Compound; Symmetry; Functional; Result
C9H9N5O3; Cc, #9; r2SCAN+rVV10 shifted to the HSE06 gap; "589 nm refractive index for polarization 32° off the c-axis 1.57; refractive index for 589 nm light polarised at an angle of 27° to the a-axis 1.87; nb(589 nm) 1.89"
Cs2IrTe3O12; C2/m, #12; r2SCAN shifted to the HSE06 gap; "nb(589 nm) 1.97; refractive index for 589 nm light polarised at an angle of 22° to the a-axis 2.05; 589 nm refractive index for polarization 13° off the c-axis 2.24"
Ca3Ga3N5; P-1, #2; r2SCAN shifted to the HSE06 gap; "index of refraction at 589 nm along a principal axis tilted 19° from b 2.36; 589 nm refractive index for polarization 31° off the c-axis 2.37; refractive index for 589 nm light polarised at an angle of 20° to the a-axis 2.42"
CsUOsO6; Imma; r2SCAN shifted to the HSE06 gap; "refractive index na at 589 nm 5.76; nb(589 nm) 2.61; refractive index along the c axis at 589 nm 2.85"
C7H12O4; P-1, #2; r2SCAN+rVV10 shifted to the HSE06 gap; "index of refraction at 589 nm along a principal axis tilted 47° from b 1.54; 589 nm refractive index for polarization 32° off the c-axis 1.63; refractive index for 589 nm light polarised at an angle of 29° to the a-axis 1.64"
BaSn2BrF5; P4/nmm, #129; r2SCAN shifted to the HSE06 gap; "refractive index at 589 nm (E ⊥ c) 2.09; refractive index along the c axis at 589 nm 1.99"
strontium tantalum oxynitride; C222_1, #20; r2SCAN shifted to the HSE06 gap; "refractive index na at 589 nm 2.33; nb(589 nm) 2.71; refractive index along the c axis at 589 nm 2.93"
Cs4Re6(CN)4S9; P-1; r2SCAN+rVV10 shifted to the HSE06 gap; "index of refraction at 589 nm along a principal axis tilted 23° from b 2.51; refractive index at 589 nm nearly normal to the bc plane 2.52; 589 nm refractive index for polarization 34° off the c-axis 3.00"
LiGd2RuO6; P21/c; r2SCAN shifted to the HSE06 gap; "589 nm refractive index for polarization 9° off the c-axis 2.42; refractive index at 589 nm nearly normal to the bc plane 2.45; nb(589 nm) 2.49"
Ag2In2GeO6; C2/m, #12; r2SCAN shifted to the HSE06 gap; "589 nm refractive index for polarization 17° off the c-axis 2.01; refractive index for 589 nm light polarised at an angle of 10° to the a-axis 2.04; nb(589 nm) 2.06"
C24H32N2O4; P-1, #2; r2SCAN+rVV10 shifted to the HSE06 gap; "589 nm refractive index for polarization 32° off the c-axis 1.54; refractive index at 589 nm nearly normal to the bc plane 1.87; index of refraction at 589 nm along a principal axis tilted 33° from b 1.98"
RbBaBr3; Pnma, #62; r2SCAN+rVV10 shifted to the HSE06 gap; "refractive index na at 589 nm 1.76; nb(589 nm) 1.77; refractive index along the c axis at 589 nm 1.77"